gas-phase IrF(CO)<sub>3</sub> fragmenting into Ir(CO)<sub>3</sub> and atomic fluorine was studied in B2GP-PLYP-D3(BJ)//ωB97X-D3(BJ) (remark: not checked against measurements), where its BDE(0 K) equals 4.64 eV. Within r2SCAN-D4//ωB97X-D3(BJ), the gas-phase dissociation Ge(iPr)Cl3 → GeCl3 + iPr (remark: not checked against measurements) is found to have a BDE(0 K) of 2.82 eV. the gas-phase dissociation SnCl3(OtBu) → SnCl3 + OtBu was studied in r2SCAN-D4//ωB97X-D3(BJ) (remark: not checked against measurements), where its BDE(0 K) equals 2.94 eV. Within B2GP-PLYP-D3(BJ)//ωB97X-D3(BJ), the gas-phase dissociation GeH3(iPr) → GeH2(iPr) + H (remark: not checked against measurements) is found to have a BDE(0 K) of 3.52 eV. Within CCSD(T)//ωB97X-D3(BJ), the gas-phase dissociation dmamp → (CH3)2NCH2C(O)CH3 + CH3 (parent molecule: 1-dimethylamino-2-methyl-2-propoxyl radical) (remark: not checked against measurements) is found to have a BDE(0 K) of 0.10 eV. Within ωB97M-V//ωB97X-D3(BJ), gas-phase WCl<sub>3</sub>(NH<sub>2</sub>) fragmenting into WCl<sub>2</sub>(NH<sub>2</sub>) and atomic chlorine (remark: not checked against measurements) is found to have a BDE(0 K) of 3.77 eV. gas-phase SeI<sub>4</sub> fragmenting into SeI<sub>3</sub> and atomic iodine was studied in B2GP-PLYP-D3(BJ)//ωB97X-D3(BJ) (remark: not checked against measurements), where its BDE(0 K) equals 0.70 eV. the gas-phase dissociation SbCl3(NH3) → SbCl2(NH3) + Cl was studied in B2GP-PLYP-D3(BJ)//ωB97X-D3(BJ) (remark: not checked against measurements), where its BDE(0 K) equals 3.42 eV. Within B2GP-PLYP-D3(BJ)//ωB97X-D3(BJ), the gas-phase dissociation IMe → C4H5N2 (SMILES C[N+]1=[C-][N]C=C1) + CH3 (parent molecule: 1,3-dimethylimidazol-2-ylidene) (remark: not checked against measurements) is found to have a BDE(0 K) of 3.15 eV. Within r2SCAN-D4//ωB97X-D3(BJ), the reaction SiCl(NH<sub>2</sub>)(g) → SiCl(g) + NH<sub>2</sub>(g) (remark: not checked against measurements) is found to have a BDE(0 K) of 4.32 eV. gas-phase GaClI<sub>2</sub> fragmenting into GaClI and atomic iodine was studied in B2GP-PLYP-D3(BJ)//ωB97X-D3(BJ) (remark: not checked against measurements), where its BDE(0 K) equals 2.87 eV. the gas-phase dissociation SiCpF → SiF + Cp was studied in CCSD(T)//ωB97X-D3(BJ) (remark: not checked against measurements), where its BDE(0 K) equals 3.26 eV. the gas-phase dissociation SF → S + F was studied in B2GP-PLYP-D3(BJ)//ωB97X-D3(BJ) (remark: not checked against measurements), where its BDE(0 K) equals 3.53 eV. Cl atom loss from gaseous IrCl(PF3) to form Ir(PF3) was studied in CCSD(T)//ωB97X-D3(BJ) (remark: not checked against measurements), where its BDE(0 K) equals 3.22 eV. gas-phase POCl<sub>3</sub> fragmenting into PCl<sub>3</sub> and atomic oxygen was studied in ωB97M-V//ωB97X-D3(BJ) (remark: not checked against measurements), where its BDE(0 K) equals 5.17 eV. gas-phase YCl<sub>2</sub>Br fragmenting into YCl<sub>2</sub> and atomic bromine was studied in ωB97M-V//ωB97X-D3(BJ) (remark: not checked against measurements), where its BDE(0 K) equals 4.61 eV. the gas-phase dissociation Hf(NH2)2(NMe2)2 → Hf(NH2)2(NMe2) + NMe2 was studied in r2SCAN-D4//ωB97X-D3(BJ) (remark: not checked against measurements), where its BDE(0 K) equals 3.79 eV. Within B2GP-PLYP-D3(BJ)//ωB97X-D3(BJ), the gas-phase dissociation SiI2 → SiI + I (remark: not checked against measurements) is found to have a BDE(0 K) of 2.84 eV. the gas-phase dissociation IrCp(CO)(PH3) → Ir(CO)(PH3) + Cp was studied in ωB97M-V//ωB97X-D3(BJ) (remark: not checked against measurements), where its BDE(0 K) equals 3.82 eV. Within CCSD(T)//ωB97X-D3(BJ), the gas-phase dissociation SnMeBr3 → SnBr3 + CH3 (remark: not checked against measurements) is found to have a BDE(0 K) of 2.82 eV. the gas-phase dissociation ZrCl3(OMe) → ZrCl2(OMe) + Cl was studied in B2GP-PLYP-D3(BJ)//ωB97X-D3(BJ) (remark: not checked against measurements), where its BDE(0 K) equals 5.04 eV. the gas-phase dissociation InMe2(nBu) → InMe(nBu) + CH3 was studied in B2GP-PLYP-D3(BJ)//ωB97X-D3(BJ) (remark: not checked against measurements), where its BDE(0 K) equals 2.65 eV. Within ωB97M-V//ωB97X-D3(BJ), the gas-phase dissociation GaCl2(OCH2CF3) → GaCl2 + OCH2CF3 (remark: not checked against measurements) is found to have a BDE(0 K) of 3.75 eV. gas-phase FeO(OH) fragmenting into Fe(OH) and atomic oxygen was studied in B2GP-PLYP-D3(BJ)//ωB97X-D3(BJ) (remark: not checked against measurements; a ground state's spin is unsure), where its BDE(0 K) equals 4.45 eV.